Computed values

Within PBEsol+DMFT, the tetragonal CoPtNi2(100) surface in I-4m2, tetragonal (3.6 Å thick layer) is found to have a theoretical band gap of 0.00 eV. Within DFT (PBEsol), monoclinic Ti2TaAl9 in C2/m, monoclinic is found to have a density of states within about 0.4 eV of the Fermi level of 0.351 states/eV per atom. B2 FeSi was studied in r2SCAN-L (remark: doubtful: the average over energy may be far from the value at the Fermi level itself, and can even change the other way), where its density of states within about 0.4 eV of the Fermi level equals 0.496 states/eV per atom. Within AM05, cubic Ba4S3O in P-43m, cubic is found to have a formation energy of -2.10 eV per atom. Cr incorporated on the Mn sublattice (Cr_Mn) in cubic WMn2 in Fd-3m, cubic (1-in-16 replacement) was studied in optB86b-vdW, where its density of states within about 0.4 eV of the Fermi level equals 1.315 states/eV per atom. monoclinic PbSn4Se5 in C2/m, monoclinic was studied in MACE-MPA-0 (machine-learned potential) (remark: without LO-TO splitting), where its highest zone-center phonon frequency equals 135 cm⁻¹. Within DFT (PBEsol), Zn substituting for Au (site 1 of 3) in La2Au4Al3Si in P-4m2 (1 in 16) is found to have a substitution energy of 0.65 eV. the tetragonal ZrPd3(100) surface in I4/mmm, tetragonal (4.0 Å thick layer) was studied in DFT (PBEsol), where its surface energy equals 2.15 J/m². Within DFT (PBEsol), Fe2Si7GeAs3P5 in P1 is found to have a mean electron effective mass of 0.48 electron masses. trigonal SrMg2Sb2O8 in P-3, trigonal was studied in DFT (PBEsol) (remark: doubtful), where its hole mass (harmonic mean over directions) equals 6.123 m_e. A neutral C interstitial (C_i) in orthorhombic Mo4Co3 in Cmmm, orthorhombic (28-atom simulation cell) was studied in hybrid DFT (HSE06), where its density of states within about 0.4 eV of the Fermi level equals 0.603 states/eV per atom. monoclinic La4RuAu in C2/c, monoclinic was studied in DFT (r2SCAN), where its density of states within about 0.4 eV of the Fermi level equals 0.993 states/eV per atom. Within HSE12s, a neutral Al-on-Cu antisite (site 3 of 3) in Ca2Cu4AlGe3 in P-4m2 (30-atom cell) (remark: doubtful) is found to have a density of states within about 0.4 eV of the Fermi level of 0.288 states/eV per atom. Within hybrid DFT (HSE06), BaCaCdPAs in Cmc21 (remark: doubtful: it includes the strain energy of another functional's geometry) is found to have a formation energy of -1.08 eV per atom. A neutral Se vacancy (site 6 of 6) in Cd5ZnSe6 in P3m1 (36-atom cell, from the pure elements) was studied in hybrid DFT (HSE06) (remark: doubtful: it includes the strain energy of another functional's geometry), where its formation energy equals 3.19 eV. Within hybrid DFT (HSE06), monoclinic Sc3Zn4Al2 in C2/m, monoclinic (remark: doubtful: it includes the strain energy of another functional's geometry) is found to have a formation energy of -0.44 eV per atom. Na incorporated on the Sr sublattice (Na_Sr) (14-fold site) in tetragonal Sr5Bi2O2 in P4/mmm, tetragonal (1-in-20 replacement) was studied in r2SCAN+rVV10, where its theoretical widest gap near the Fermi level equals 1.006 eV and its theoretical gap between filled and empty levels equals 0.000 eV. orthorhombic ordered Sn0.75Si0.25O2 in Immm, orthorhombic was studied in DFT (PBEsol), where its density equals 6.397 g/cm³, its mean distance to the nearest neighbour equals 1.905 Å, its lattice constant a equals 6.168 Å, its lattice constant b equals 6.558 Å, its lattice constant c equals 6.574 Å and its mean distance from Si to its 6 nearest neighbours equals 1.844 Å. The neutral Co vacancy (V_Co) (next to 6 Al, 6 Co and 2 Ge) in orthorhombic Co4Al3Ge in Pmmm, orthorhombic (32-atom simulation cell) was studied in DFT-LDA, where its density of states within about 0.4 eV of the Fermi level equals 0.576 states/eV per atom, its spin polarisation near the Fermi level equals 5.65 %, its net spin moment of the cell equals 1.843 μB and its largest spin moment on one atom equals 0.293 μB. Within DFT (r2SCAN), cubic Sc6Ga2N in Fm-3m, cubic is found to have a formation energy of -0.86 eV per atom. the hexagonal LuCuSi(11-20) surface in P63/mmc, hexagonal (4.1 Å thick layer) was studied in N12 (remark: doubtful: it includes the strain energy of another functional's geometry), where its surface energy equals 1.72 J/m². AgGa2AsSe2 in I-4m2 was studied in MACE-MPA-0 (machine-learned potential) (remark: without LO-TO splitting), where its highest zone-center phonon frequency equals 242 cm⁻¹. Within r2SCAN+D3(BJ)-ATM, a neutral H interstitial (H_i) in hexagonal Zr5Ge4 in P63/mcm, hexagonal (36-site supercell, μ_Zr at the Zr-rich limit) is found to have a formation energy of -0.02 eV. Within optPBE-vdW, the rhombohedral Mg2Pd3Sn2(11-20) surface in R3m, rhombohedral (6.7 Å thick layer) is found to have a work function of 4.42 eV.